Simulation summary

MoO<sub>2</sub>Cl<sub>2</sub> adsorbed on Mo(110) with a precoverage of 10.7 NH nm⁻², 1.12 nm² cell | rev-vdW-DF2 (remark: the layer rearranges into a higher form than its reference, and a lower one may exist) | q<sub>Bader</sub>(ads) -2.17 e | work function shift upon adsorption 1.42 eV | wavenumber of the stiffest harmonic adsorbate mode 546 1/cm
bare copper(111), RuO4 adsorbed on a full inhibitor layer of CF3COOH (bound by CF3COOH → C2O2F3* + ½ H2; 6.1 per nm²), less one molecule per cell,, 1.48 nm² cell | transition-state theory on rev-vdW-DF2//r2SCAN+rVV10 (remark: not checked against measurements; the inhibitors move aside, over an unknown barrier; with estimated vibrations) | Arrhenius activation energy of molecular desorption at 250 °C 2.38 eV | log10[k<sub>des</sub>,mol (s⁻¹)] at 150 °C -11.4 | log10[k<sub>des</sub>,mol (s⁻¹)] at 250 °C -5.9 | log10[k<sub>des</sub>,mol (s⁻¹)] at 350 °C -2.3
gaseous CFClBrI, name: bromochlorofluoroiodomethane | binary-encounter-Bethe (BEB) theory on Hartree-Fock orbitals with an ωB97M-V threshold (remark: not checked against measurements) | maximum total EI cross section 13.8 Å² | electron energy at the peak of the ionisation cross section 69 eV
reaction 1/2 [RhCl3]2(g) + 3/4 Si2H6(g) → Rh(s) + 3/2 SiCl2(g) + 9/4 H2(g) | r2SCAN+rVV10//rev-vdW-DF2 (remark: this method missed its lab check, putting depositions too far uphill) | electronic energy change of the reaction, ΔE -1.59 eV | ΔG<sub>rxn</sub> (200 °C, each gas at 1 bar) -3.19 eV | ΔG<sub>rxn</sub> (300 °C, each gas at 1 bar) -3.49 eV | ΔG<sub>rxn</sub> (400 °C, each gas at 1 bar) -3.79 eV
TiCl4 adsorbed on graphite(0001), coverage 0.77 per nm², intact | r2SCAN+rVV10 | adsorption-induced deformation energy of the surface 0.00 eV | adsorbate preparation energy 0.00 eV | interaction energy of adsorbate and substrate frozen in their adsorbed geometries -0.46 eV | nonlocal dispersion contribution to the adsorption energy -0.34 eV | zero-point energy change upon adsorption (ΔZPE) 0.01 eV | maximum adsorbate vibrational wavenumber (harmonic approximation) 498 1/cm
interfacial Ru in the coincidence cell of Cu(111) on Ta-terminated trigonal Ta<sub>2</sub>N(0001), one solute atom per 0.72 nm², matched at 13:9 surface cells, rotated by 13.9°, Ta2N strained by -1.2% and -1.2% | DFT (PBEsol) (remark: the same calculation in r2SCAN missed its lab check; an idealized interface, with no sites tried inside the Ta2N; the conductor would break within itself first) | free-surface minus interface segregation energy per solute atom (Rice-Wang, negative = embrittling), with the solute on the Cu fracture surface 0.80 eV
interstitial H in the subsurface of Al-terminated RuAl(100), the most weakly bound atom of an adsorbed layer of 9.8 H atoms/nm² (7 per cell), with the others left on the surface, most stable site 2.15 to 4.3 Å deep | rev-vdW-DF2 | smallest of the three hydrogen vibration frequencies in the rigid-lattice approximation 1019 1/cm | intermediate frequency among the three frozen-host vibrational modes of the hydrogen atom 1055 1/cm | H vibrational frequency (highest of three modes, frozen lattice) 1734 1/cm
Mo self-diffusion along the coincidence interface of Mo(001) with TiN(001), matched at 8:9 surface cells, rotated by 45°, TiN strained by -0.7% and -0.7% | r2SCAN meta-GGA (remark: this method missed its lab check; an idealized interface) | E<sub>f</sub>(V_Mo) 0.44 eV | Mo self-interstitial formation energy 1.94 eV